CaMg3Pd (space group Cmmm); DFT-r2SCAN; ε2 at 0.5 eV excluding the intraband (Drude) term 79; ε2 at 0.75 eV excluding the intraband (Drude) term 43; ε2 at 1 eV excluding the intraband (Drude) term 29; ε2 at 1.25 eV excluding the intraband (Drude) term 19; ε2 at 1.5 eV excluding the intraband (Drude) term 11; ε2 at 2 eV excluding the intraband (Drude) term 8.5
HfZnGe2 (space group P4/nmm); DFT-r2SCAN; C_abs/V of a small sphere in water (400–700 nm) 10 μm²/μm³; C_abs/V of a small sphere in water (700–1350 nm) 4.1 μm²/μm³
Cs2Ce2S5 (space group Cmce); r2SCAN+SOC; energy separation of the spin-split valence bands 0.00 meV; α (VB spin splitting) 0.00 eV Å; spin splitting of the conduction band 0.00 meV; SOC-induced spin-splitting parameter α (conduction band) 0.00 eV Å
SrPt2SnBi (space group P21/m); r2SCAN+rVV10; occupation n_6s per Bi atom 1.8; occupied Bi 6s band center relative to the Fermi level -11.24 eV; occupation n_6p per Bi atom 3.4; occupied Bi 6p band center relative to the Fermi level -3.50 eV